{"formula": "antipolar orthorhombic Pbca HfO2 with cation fractions of 6.25% magnesium and 6.25% molybdenum", "case": "zero stress, one Hf28Mg2Mo2O64 special quasirandom structure (SQS)", "xc": "r²SCAN", "remark": "not checked against measurements", "relative energy with respect to the ferroelectric Pca2_1 phase [meV per formula unit]": -6.3}